DFT (r2SCAN) predicts that In4 K4 O24 Ta5 W3 in R3m has a calculated band-gap energy of 0.00 eV.
hybrid DFT (HSE06) predicts that K1 O6 Ta1 W1 in Cc has a calculated band-gap energy of 3.75 eV.
r2SCAN+U predicts that Mg1 Mn1 O4 Zn1 in P4122 has a calculated band-gap energy of 2.55 eV.
r2SCANh predicts that As7 At1 Cu24 S32 in P-42m has a calculated band-gap energy of 0.73 eV.
DFT (r2SCAN) predicts that Al1 O4 Re1 in C2/m has a calculated band-gap energy of 0.00 eV.
hybrid DFT (HSE06) predicts that MgGaAlTe2Se2 in C2 has a calculated band-gap energy of 2.63 eV.
hybrid DFT (HSE06) predicts that magnesium chromate in C2/m has a calculated band-gap energy of 3.78 eV.
r2SCANh predicts that Ti15TeO32 in Pm has a calculated band-gap energy of 1.67 eV.